Computed values

At the DFT-HSE06 level, the Hf$_4$MnRh$_3$(110) surface (P4/mmm) (11.4 Å film) (remark: doubtful: it includes the strain energy of another functional's geometry) shows a surface energy σ of 1.83 J/m2.
According to r2SCAN-L, In substituting for Zn (In$_{\mathrm{Zn}}$) in LaAu$_2$Zn$_2$ (I4/mmm) (1 in 10) has a N(E) within ~0.4 eV of E$_F$ of 0.566 states/eV per atom.
According to DFT-PBEsol, Al substituting for Co (Al$_{\mathrm{Co}}$) in cobalt distannide (CoSn$_2$) (I4/mcm) (1 in 8) has a substitutional energy of 0.76 eV.
According to vdW-DF2, Ag$_2$HgGeSeTe$_3$ (Cm) (remark: doubtful: it includes the strain energy of another functional's geometry) has a heat of formation of -0.02 eV atom⁻¹.
According to PBEsol+D3(BJ), benitoite-type BaSi$_4$O$_9$ (remark: doubtful: it includes the strain energy of another functional's geometry) has a heat of formation of -2.92 eV atom⁻¹.
At the HSEsol level, the (10-10) surface of CdGa2HfO6 (P-3m1) (8.9 Å film) shows an electron affinity (EA) of 3.82 eV.
At the DFT-HSE06 level, Sn substituting for In (Sn$_{\mathrm{In}}$) in BeInAlSe$_4$ (I-4) (1 in 8) shows a calculated largest gap near E$_F$ of 1.663 eV and a calculated ε(lowest unoccupied) − ε(highest occupied) of 0.000 eV.
According to optB88-vdW, a neutral Ga-on-In antisite (Ga$_{\mathrm{In}}$) in ordered In$_{0.25}$Ga$_{0.75}$As$_{0.25}$Sb$_{0.75}$ (R3m) (32-atom cell, from the pure elements) (remark: doubtful: it includes the strain energy of another functional's geometry) has an E$_{form}$ of -0.48 eV.
According to BLYP, a neutral vanadium vacancy (Vac$_{\mathrm{V}}$) in VSnS$_4$ (P2$_1$/c) (24-atom cell) has a N(E) within ~0.4 eV of E$_F$ of 0.498 states/eV per atom, a spin polarization near the Fermi level of 11.18 %, a net spin magnetic moment per cell of 2.317 Bohr magnetons and a largest local spin magnetic moment μ$_{spin}$ of 1.388 Bohr magnetons.
According to DFT-r2SCAN, the (001) surface of Ge5Si (P21) (11.8 Å film, hydrogen-capped) has a calculated direct band gap of 1.364 eV.
According to DFT-r2SCAN, TiAgAuGa (P4/nmm) has a N(E) within ~0.4 eV of E$_F$ of 0.510 states/eV per atom, a spin polarization near the Fermi level of 12.47 %, a largest local spin magnetic moment μ$_{spin}$ of 0.980 Bohr magnetons and an excess enthalpy over a mechanical mixture of P4/mmm TiAu$_2$Ga and P4/mmm TiAg$_2$Ga of -18.58 meV atom⁻¹.
At the optB88-vdW level, the V$_3$B$_3$C(001) surface (Cmcm) (4.4 Å film) shows an electron work function of 4.88 eV.
At the DFT-PBEsol level, a neutral Ga vacancy in Ru3GaAl2 (Cmmm) (24-atom cell, from the pure elements) shows an E$_{form}$ of 3.86 eV.
According to optB88-vdW, the Ta$_4$Mo$_3$(0001) surface (R-3m) (19.6 Å film) has a N(E) within ~0.2 eV of E$_F$ of 0.757 states/eV per atom.
At the DFT-HSE06 level, the (10-10) surface of AgAlS2 (R-3m) (10.1 Å film) shows an electron affinity (EA) of 5.58 eV.
According to DFT-r2SCAN, Yb$_2$FeS$_4$ (I4$_1$/amd) has a N(E) within ~0.4 eV of E$_F$ of 0.945 states/eV per atom, a spin polarization near the Fermi level of 15.41 % and a largest local spin magnetic moment μ$_{spin}$ of 3.684 Bohr magnetons.